{"formula": "wurtzite Si0.5Ge0.5", "xc": "GFN1-xTB (tight binding)", "cell volume per atom [Å³ per atom]": 23.2}
{"formula": "Cd3HgS4", "sg": "P3m1", "case": "on the lattice of Cd3HgSe4", "xc": "PBEsol", "remark": "without LO-TO splitting", "ω_max(Γ) [cm-1]": 243}
{"formula": "InGa2Al3N6", "sg": "Cm", "case": "at 8 GPa", "xc": "r2SCAN", "remark": "doubtful", "hole eff. mass (directional harmonic avg.) [m₀]": 0.807}
{"formula": "ordered Mg0.375Zn0.625O", "sg": "Imm2, #44", "case": "(010) biaxial strain, ε = +0.75%", "xc": "PBE", "calculated band gap E_g [eV]": 1.60}